Calculated properties

crystal  method  remark  ε(−1/−2) − Ev [eV]  Ec − ε(−1/−2) [eV]  ε(-1/-2) vs. vacuum [eV]
Se adatom on a freestanding GaSe monolayer  r2SCAN+rVV10 + SOC  the same atoms are lower as another defect; such values missed their lab check  3.02  -0.45  -3.04